Computed values

Compound & Space group & Method & Average volume per atom [Å^3/atom] \\
\hline
Y$_2$Cu$_2$Te & P$\bar{6}$m2 & LDA & 21.6 \\
Zn$_2$TiGeO$_6$ & R3 & r²SCAN+rVV10 & 9.8 \\